{"formula": "Pb2Ti3O8", "sg": "C2/m", "case": "+0.5% biaxial strain in the (010) plane", "xc": "LDA", "strain energy per atom [meV atom⁻¹]": 0.349, "average in-plane stress (tensile positive) [GPa]": 0.846}
{"formula": "D03 Fe₃Ge", "case": "under uniaxial strain of +1.2% in the [111] direction", "xc": "MACE-MPA-0 (machine-learned potential)", "strain energy per atom [meV atom⁻¹]": 1.507, "uniaxial stress (tension positive) [GPa]": 3.316}
{"formula": "InGa₂N₂As", "sg": "Imm2", "case": "(001) plane strained biaxially by +0.75%", "xc": "MACE-MPA-0 (machine-learned potential)", "remark": "doubtful: it relaxed to a cell whose proportions differ from the given one's by over 8%", "strain energy per atom [meV atom⁻¹]": 0.438, "average in-plane stress (tensile positive) [GPa]": 0.569}
{"formula": "AlBN2", "sg": "P3m1", "case": "-1% biaxial strain in the (0001) plane", "xc": "GGA-PBEsol", "strain energy per atom [meV atom⁻¹]": 2.980, "average in-plane stress (tensile positive) [GPa]": -5.802}
{"formula": "Li₂SnO₃", "sg": "Cmmm", "case": "under uniaxial strain of -1.2% in the [100] direction", "xc": "GGA-PBEsol", "strain energy per atom [meV atom⁻¹]": 1.186, "uniaxial stress (tension positive) [GPa]": -3.086}
{"formula": "Ga₂AlBP₄", "sg": "P3m1", "case": "(101̄0) plane strained biaxially by +3%", "xc": "PET-MAD-S 1.6 (machine-learned potential)", "strain energy per atom [meV atom⁻¹]": 21.22, "average in-plane stress (tensile positive) [GPa]": 5.926}
{"formula": "alpha-As₂Te₃", "sg": "C2/m", "case": "under uniaxial strain of -3% in the [001] direction", "xc": "SCAN+rVV10", "strain energy per atom [meV atom⁻¹]": 3.184, "uniaxial stress (tension positive) [GPa]": -1.159}
{"formula": "V₃Fe", "sg": "Pm3̄n", "case": "(001) plane strained biaxially by -1.5%", "xc": "PET-OMat-S (machine-learned potential)", "strain energy per atom [meV atom⁻¹]": 8.092, "average in-plane stress (tensile positive) [GPa]": -7.033}
{"formula": "Sb4O2S2TeSe", "sg": "Cm", "case": "+1% uniaxial strain along [010]", "xc": "rVV10", "strain energy per atom [meV atom⁻¹]": 0.624, "uniaxial stress (tension positive) [GPa]": 0.805}
{"formula": "hexagonal-diamond Ge", "sg": "P63/mmc", "case": "-1% uniaxial strain along [1-100]", "xc": "rSCAN", "strain energy per atom [meV atom⁻¹]": 0.941, "uniaxial stress (tension positive) [GPa]": -1.379}
{"formula": "bismuthinite (Bi2S3)", "sg": "Pnma", "case": "-2.4% uniaxial strain along [001]", "xc": "r2SCAN+D3(BJ)-ATM", "strain energy per atom [meV atom⁻¹]": 2.622, "uniaxial stress (tension positive) [GPa]": -1.405}
{"formula": "N", "sg": "C2/c", "case": "+2% [001] uniaxial strain, lateral dimensions fixed", "xc": "rev-vdW-DF2", "strain energy per atom [meV atom⁻¹]": -0.207, "uniaxial stress (tension positive) [GPa]": 0.153}
{"formula": "Ba₂In₂O₅", "sg": "Ima2", "case": "under uniaxial strain of +2.4% in the [100] direction", "xc": "r²SCAN", "strain energy per atom [meV atom⁻¹]": 2.685, "uniaxial stress (tension positive) [GPa]": 2.119}
{"formula": "AsSeCl", "sg": "P3m1", "case": "-1.5% biaxial strain in the (0001) plane", "xc": "r2SCAN+D4", "strain energy per atom [meV atom⁻¹]": 3.964, "average in-plane stress (tensile positive) [GPa]": -1.717}
{"formula": "Ta₄Mo", "sg": "R3̄m", "case": "under uniaxial strain of +1.5% in the [112̄0] direction", "xc": "SevenNet-l3i5 (machine-learned potential)", "strain energy per atom [meV atom⁻¹]": 0.906, "uniaxial stress (tension positive) [GPa]": 1.079}
{"formula": "AuAgCl₆", "sg": "R3̄", "case": "-1.5% biaxial strain in (0001), no Poisson relaxation", "xc": "r2SCAN+D3(BJ)-ATM", "strain energy per atom [meV atom⁻¹]": 1.763, "average in-plane stress (tensile positive) [GPa]": -0.852}
{"formula": "zinc-blende CdSe", "case": "under uniaxial strain of -3% in the [110] direction", "xc": "N12", "strain energy per atom [meV atom⁻¹]": 4.241, "uniaxial stress (tension positive) [GPa]": -1.462}
{"formula": "zinc-blende SiGe", "case": "sheared by +2.4% between the [001] and [110] axes", "xc": "GFN1-xTB (tight binding)", "strain energy per atom [meV atom⁻¹]": 1.983, "shear stress [GPa]": 1.167}
{"formula": "β-HgS", "sg": "F4̄3m", "case": "+1% [001] uniaxial strain, lateral dimensions fixed", "xc": "Stillinger-Weber (force field)", "strain energy per atom [meV atom⁻¹]": 0.721, "uniaxial stress (tension positive) [GPa]": 0.915}
{"formula": "ScGaN₂", "sg": "P2/m", "case": "(100) plane strained biaxially by -2.4%", "xc": "r²SCAN", "strain energy per atom [meV atom⁻¹]": 18.44, "average in-plane stress (tensile positive) [GPa]": -12.32}
{"formula": "Al₂AsSb", "sg": "P3m1", "case": "(0001) plane strained biaxially by -0.5%", "xc": "TM", "strain energy per atom [meV atom⁻¹]": 0.561, "average in-plane stress (tensile positive) [GPa]": -0.704}
{"formula": "MoW₃O₁₂", "sg": "Pm", "case": "(001) plane strained biaxially by +0.8%", "xc": "PET-MAD-S 1.6 (machine-learned potential)", "strain energy per atom [meV atom⁻¹]": 1.365, "average in-plane stress (tensile positive) [GPa]": 1.980}
{"formula": "BeGaAlSe4", "sg": "I-4", "case": "-1.6% biaxial strain in the (001) plane", "xc": "WC", "strain energy per atom [meV atom⁻¹]": 2.961, "average in-plane stress (tensile positive) [GPa]": -1.305}
{"formula": "MgZn₃O₄", "sg": "Cmmm", "case": "under uniaxial strain of -3.6% in the [100] direction", "xc": "r²SCAN", "strain energy per atom [meV atom⁻¹]": 9.456, "uniaxial stress (tension positive) [GPa]": -8.958}
{"formula": "HfSeH₂", "sg": "R3m", "case": "(0001) plane strained biaxially by -2.25%", "xc": "MACE-MPA-0 (machine-learned potential)", "strain energy per atom [meV atom⁻¹]": 8.958, "average in-plane stress (tensile positive) [GPa]": -5.476}
{"formula": "Na₂CdSnS₄", "sg": "I4̄", "case": "sheared by +3.38% between the [110] and [001] axes", "xc": "OFR2", "remark": "doubtful: the cell may not be fully relaxed", "strain energy per atom [meV atom⁻¹]": 1.428}
{"formula": "CdZn3Se2Te2", "sg": "Pm", "case": "-1.2% biaxial strain in the (010) plane", "xc": "r²SCAN", "strain energy per atom [meV atom⁻¹]": 2.409, "average in-plane stress (tensile positive) [GPa]": -1.195}
{"formula": "In₂Al₄P₃Sb₃", "sg": "P3m1", "case": "(112̄0) plane strained biaxially by -3%", "xc": "MACE-MPA-0 (machine-learned potential)", "strain energy per atom [meV atom⁻¹]": 16.59, "average in-plane stress (tensile positive) [GPa]": -3.361}
{"formula": "Mg6ZnO7", "sg": "I4/mmm", "case": "+1.6% biaxial strain in the (110) plane", "xc": "GGA-PBEsol", "strain energy per atom [meV atom⁻¹]": 4.264, "average in-plane stress (tensile positive) [GPa]": 4.652}
{"formula": "beta-Ag₂CdI₄", "sg": "I4̄2m", "case": "(100) plane strained biaxially by +1.2%", "xc": "r²SCAN", "strain energy per atom [meV atom⁻¹]": 0.473, "average in-plane stress (tensile positive) [GPa]": 0.163}
{"formula": "Ti₃Pd₅", "sg": "P4/mmm", "case": "(110) plane strained biaxially by -0.8%", "xc": "PET-MAD-S 1.6 (machine-learned potential)", "strain energy per atom [meV atom⁻¹]": 1.965, "average in-plane stress (tensile positive) [GPa]": -2.588}
{"formula": "Ge2SiC", "sg": "Pmm2", "case": "+3% biaxial strain in the (001) plane", "xc": "GGA-PBEsol", "remark": "doubtful: the k-mesh, or the interpolation on it, may be too coarse", "strain energy per atom [meV atom⁻¹]": 16.64, "average in-plane stress (tensile positive) [GPa]": 5.431}